second transition state for Si-N bond cleavage in the silicon nitride cluster model Si(NH2)2F-NHSiH3 by H3PO4 in water, 1 further explicit water, etchant at 1 mol/L, associative path; at this point: 2 H transfers by B3LYP-D4/C-PCM -> Si-N distance (bond to the leaving group) 1.717 Å, magnitude of the imaginary frequency 310 cm-1
a-Al2O3 (7.2 OH/nm²), reaction [C2H5O]* + Mo(cht)(CO)3 → [C2H5O]Mo(cht)(CO)2* + CO (Mo(cht)(CO)3 = tricarbonyl(cycloheptatriene)molybdenum) at a full inhibitor layer of ethanol (bound by EtOH + OH* → C2H5O* + H2O; 5.4 per nm²), less one molecule per cell,, 1.11 nm² surface unit cell by r2SCAN+rVV10 (remark: not checked against measurements; a spectator ligand has slipped on or left its metal; from a constrained structure, not a true saddle; one patch of a glass that a learned potential made; the slab has a lower form) -> transition-state energy (relative to the separated reactants) 0.44 eV, activation barrier (from the adsorbed state) 1.40 eV
reaction Ni(iPr-amd)2* → Ni(CH3CH(CH2)NC(CH3)NCH(CH3)CH3)(iPr-amd)* + H* on Al/Ni-terminated NiAl(110) precovered with 21.9 Ni per nm², 1.64 nm² cell, iPr-amd: N,N'-diisopropylacetamidinate by optB88-vdW//rev-vdW-DF2 (remark: the same calculation in rev-vdW-DF2 missed its lab check on clean surfaces' barriers; the barrier may be far too high, as the path may not begin at the reactant's lowest pose; the clean surface was searched harder than the layer; it binds differently on the clean surface) -> energy of the transition state less that on the clean surface, both relative to the gas -1.71 eV
clean Si(100)-p(2×2) surface with asymmetric dimers, Si atom (bonded to 3 Cl and Si, and to Si of the surface) of intact adsorbed Si2Cl6, areal coverage of 0.85 per square nanometer by HSE06 ΔSCF on r2SCAN+rVV10 geometries (remark: not checked against measurements; at best metastable, as a reacted form is lower) -> core-level Si 2p3/2 binding-energy shift (relative to Si bonded to 3 Cl and Si in gaseous Si2Cl6) -2.39 eV
a-InGaZnO (In:Ga:Zn = 2:1:1), O atom (bonded to 3 In and 1 Ga; to 4 In without the defect; 2.92 Å from the defect) at an O vacancy holding one H (charge +1; as H on metal; the missing O was bonded to 1 In, 1 Ga and 1 Zn; nearest metals Zn at 1.7 Å, In at 2.1 Å, Ga at 2.5 Å, Ga at 3.0 Å and Zn at 3.6 Å) by LAK on r2SCAN geometries (remark: such values missed their lab check; a learned potential made the glass; includes a lasting rearrangement of the glass) -> quadrupole coupling C_Q of ¹⁷O 3.43 MHz
wet-etch step in which aqueous F⁻ together with NH4⁺ breaks the Si-O bond of Si(OH)2F-OSiH3 (cluster model for SiO2), reactants plus 3 explicit H2O, preformed etchant complex conc. 1 M, associative mechanism by ωB97M-V/SMD//B3LYP-D4 (remark: this method missed its lab check) -> gas-phase electronic part of the Gibbs energy barrier at 25 °C -49.9 kJ/mol, continuum solvation part of the Gibbs energy barrier at 25 °C 40.3 kJ/mol, zero-point part of the Gibbs energy barrier at 25 °C 11.4 kJ/mol, thermal enthalpy part of the Gibbs energy barrier at 25 °C -5.3 kJ/mol, entropic (-TΔS) part of the Gibbs energy barrier at 25 °C 66.3 kJ/mol
TiSi2 in #63, chlorine-on-silicon substitution, Si site, Wyckoff 4c, nearest neighbor Si, dNN = 2.51 Å by r2SCAN (remark: not checked against measurements) -> formation energy relative to that of Cl's most stable site (extreme Ti-rich limit, where a native defect costs no energy) 0.05 eV, formation energy relative to that of Cl's most stable site (extreme Si-rich limit, where a native defect costs no energy) 0.05 eV, formation energy relative to that of Cl's most stable site (chemical potentials midway between their two extremes) 0.05 eV
CH3OH–NiSi(010) adsorption system (nickel/silicon surface termination, Miller indices in the b < a < c setting) by detailed balance with unit sticking on r2SCAN+rVV10//rev-vdW-DF2 (remark: the same calculation in rev-vdW-DF2 missed its lab check on binding energies) -> log10 of the desorption rate constant in s⁻¹ (200 °C) 5.5, log10 of the desorption rate constant in s⁻¹ (300 °C) 7.3, log10 of the desorption rate constant in s⁻¹ (400 °C) 8.6